First-principles data

Task: estimate the DFT-r2SCAN result for an O atom (bonded to 3 In and 1 Ga at 1.91 to 2.65 Å) in amorphous InGaZnO₄ with a low mass density of 4.75 g cm⁻³ (melt-quench model no. 2, without defects) (remark: such values missed their lab check; a learned potential made the glass).
Answer: quadrupole coupling C_Q of ¹⁷O 4.31 MHz and field-gradient asymmetry η 0.44